Calculated properties

Be$_3$HgS$_2$Se$_2$ in Pmm2, #25, (001)-plane biaxial strain: -0.8% by SCAN+rVV10 -> E(ε) − E(0) 1.038 meV atom⁻¹, average in-plane stress (σ$_{xx}$ + σ$_{yy}$)/2 (tensile > 0) -1.000 GPa
ordered Sc$_{0.75}$In$_{0.25}$N in Pmmm, #47, (010)-plane biaxial strain: +2.4% by PET-OMat-S+D3(BJ) (machine-learned potential) -> E(ε) − E(0) 15.37 meV atom⁻¹, average in-plane stress (σ$_{xx}$ + σ$_{yy}$)/2 (tensile > 0) 8.313 GPa
bismuth tetroxide in C2/c, #15, ε_[100] = -1.6%, uniaxial by DFT (PBEsol) -> E(ε) − E(0) 1.645 meV atom⁻¹, tension-positive uniaxial stress -2.340 GPa
HgCd$_4$S$_4$Te in Imm2, #44, (001)-plane biaxial strain: +1% by PET-OMat-S (machine-learned potential) -> E(ε) − E(0) 0.767 meV atom⁻¹, average in-plane stress (σ$_{xx}$ + σ$_{yy}$)/2 (tensile > 0) 0.436 GPa
r-boron nitride in R3m, #160, (0001)-plane biaxial strain: +1% by DFT (LDA) -> E(ε) − E(0) 5.411 meV atom⁻¹, average in-plane stress (σ$_{xx}$ + σ$_{yy}$)/2 (tensile > 0) 11.18 GPa
AlIn$_4$Sb$_3$P$_2$ in Cm, #8, (001)-plane biaxial strain: -0.5% by PET-OMAD-S (machine-learned potential) -> E(ε) − E(0) 0.333 meV atom⁻¹, average in-plane stress (σ$_{xx}$ + σ$_{yy}$)/2 (tensile > 0) -0.360 GPa
MgRaPH in P3m1, #156, (0001)-plane biaxial strain: +0.5% by r²SCAN+D3(BJ) -> E(ε) − E(0) 0.398 meV atom⁻¹, average in-plane stress (σ$_{xx}$ + σ$_{yy}$)/2 (tensile > 0) 0.569 GPa
monoclinic Sn2PbMgTe4 in P2/m, biaxial ε_∥ = +1.5%, (001) plane by DFT (r2SCAN) -> E(ε) − E(0) 2.959 meV atom⁻¹, average in-plane stress (σ$_{xx}$ + σ$_{yy}$)/2 (tensile > 0) 0.982 GPa